DFT results

cubic RuCu2Ti (F-43m, no. 216); LDA; formation energy -0.09 eV/atom
tetragonal YInAl2N4 (I-4, no. 82); LDA; formation energy -1.26 eV/atom
hexagonal V2NP (P6_3/mmc, no. 194); HSE06; formation energy -0.95 eV/atom
monoclinic InGa3SbAs3 (Pm, no. 6); MACE-MPA-0 (machine-learned potential); formation energy -0.26 eV/atom